Simulation summary

TlAuI2 (space group No. 12) (+1% [001] uniaxial strain, lateral dimensions fixed) was studied in hybrid DFT (HSE06), where its calculated E_g equals 2.45 eV.
BeZn3S4 (space group No. 215) was studied in M06-SX, where its calculated E_g equals 4.19 eV.
Within DFT (r2SCAN), Hf5Ni (space group No. 123) is found to have a calculated E_g of 0.00 eV.
Within hybrid DFT (HSE06), AlYO3 (space group P21/m) is found to have a calculated E_g of 4.30 eV.
LaAg2Al2 (space group No. 139) (biaxial ε_∥ = +1.5%, (110) plane) was studied in SCAN+rVV10, where its calculated E_g equals 0.00 eV.
Zr2CuZn6 (space group No. 191) (cell parameters taken from Zr2AgZn6) was studied in hybrid DFT (HSE06), where its calculated E_g equals 0.00 eV.
IrSbSe (space group No. 198) (cell parameters taken from IrSbS) was studied in hybrid DFT (HSE06), where its calculated E_g equals 1.81 eV.
Within DFT (r2SCAN), ZrPbO4 (space group No. 88) is found to have a calculated E_g of 2.04 eV.
Mn2SnS4 (space group No. 65) was studied in hybrid DFT (HSE06), where its calculated E_g equals 1.58 eV.
Within LMBJ, Al3GaSnSb2Te (space group No. 8) is found to have a calculated E_g of 1.20 eV.
Within hybrid DFT (HSE06), Ba2ZnWO6 (space group Fm-3m) is found to have a calculated E_g of 4.51 eV.
LaH2Br (space group R-3m) was studied in HSE06+D3, where its calculated E_g equals 3.21 eV.
Ag2SiS3 (space group No. 36) was studied in DFT-PBEsol, where its calculated E_g equals 1.10 eV.
Within hybrid DFT (HSE06), In5AlSb6 (space group R3) is found to have a calculated E_g of 0.56 eV.
Within DFT (r2SCAN), GeSc2STe3 (space group No. 160) (biaxial ε_∥ = +0.5%, (0001) plane) is found to have a calculated E_g of 0.00 eV.
Within DFT-PBEsol, Nb2MoAl (space group No. 40) (cell parameters taken from W2MoAl) is found to have a calculated E_g of 0.00 eV.
Sr2IrAgC (space group P4/mmm) was studied in hybrid DFT (HSE06), where its calculated E_g equals 0.00 eV.
Within optB88-vdW, Ti6IrSb (space group No. 200) is found to have a calculated E_g of 0.00 eV.
NiPtSb2 (space group No. 164) was studied in LDA (VWN), where its calculated E_g equals 0.00 eV.
Li4CuNBrCl (space group No. 44) (biaxial ε_∥ = +1%, (010) plane) was studied in r2SCAN+D4, where its calculated E_g equals 1.43 eV.
Within AM05, YScC (space group P2/m) (+0.8% uniaxial strain along [010]) is found to have a calculated E_g of 0.00 eV.
Within HSE12s, HgCd2Te3 (space group No. 31) is found to have a calculated E_g of 0.95 eV.
Li2BiSbTe4 (space group No. 10) was studied in HISS+SOC, where its calculated E_g equals 0.71 eV.
Within HSEsol, NaF2 (space group No. 12) is found to have a calculated E_g of 2.25 eV.